At the PBEsol on HSE06 geometries level, the F interstitial next to a substitutional Ti impurity at the Si site in 4H-SiC (4H polytype, charge 0, spin 1/2, on the quasi-cubic site of Si, about Cs symmetry, nucleus: F with 1 C at 1.43 Å and 1 Ti at 1.87 Å, part of the defect, 1.87 Å from the atom with the most spin) (remark: this charge is never the stable one; rough, as it's sensitive to the k-mesh; in a test radical the isotropic part was over 25% off the all-electron value) shows a ¹⁹F isotropic hyperfine interaction A_iso of 19.6 MHz and an anisotropic hf coupling A_aniso of ¹⁹F (A∥ = A_iso + 2A_aniso) of 5.26 MHz.
At the HSE06 level, a substitutional Fe impurity at the Ga site next to a substitutional F impurity at the N site in GaN (charge +1, spin 2, about Cs symmetry, nucleus: F with 3 Ga at 2.09 to 2.14 Å, part of the defect, 2.68 Å from the atom with the most spin) (remark: in a test radical the isotropic part was over 25% off the all-electron value) shows a ¹⁹F isotropic hyperfine interaction A_iso of -26.4 MHz and an anisotropic hf coupling A_aniso of ¹⁹F (A∥ = A_iso + 2A_aniso) of 2.13 MHz.